DFT results

Task: estimate the RPBE//r2SCAN+rVV10 result for the etch step (*Ge)(*GeH)(*Si)SiH + H2O(g) → (*GeH)(*Si)SiH(OH) + *GeH (H2O breaking the Si-Ge back bond) on Si0.5Ge0.5(100)-(2×1), with one H on each dimer atom (at the Si that starts bonded to H at 1.49, Si at 2.36, Ge at 2.40 and Ge at 2.45 Å, whose 2.40 Å bond breaks, 1.22 nm² cell) (remark: not checked against measurements; one random arrangement of the alloy).
Answer: energy of adsorption before reaction (negative = favourable) 0.08 eV, product energy minus the sum of the isolated reactant energies 0.53 eV and reaction energy at the most favourable site found (product relative to separated reactants) 0.49 eV

Task: estimate the RPBE//r2SCAN+rVV10 result for the etch step (*O)2Si(OH)2 + HCl(g) → (*O)2SiCl(OH) + H2O(g) (HCl replacing OH) on amorphous SiO2 with 4.1 OH per nm² (at a site where one Si atom starts bonded to O at 1.60, O at 1.63, O at 1.64, O at 1.64 Å, 1.45 nm² cell) (remark: not checked against measurements; one patch of a glass that a learned potential made; one site of one small amorphous model; the surface is metastable, as it has a lower form).
Answer: adsorption energy of the reactant in the initial state, negative when bound 0.02 eV, reaction energy at infinite separation of both reactants and products 0.32 eV, final-state energy before desorption, relative to the separated reactants 0.96 eV and desorption energy of the gaseous reaction product -0.64 eV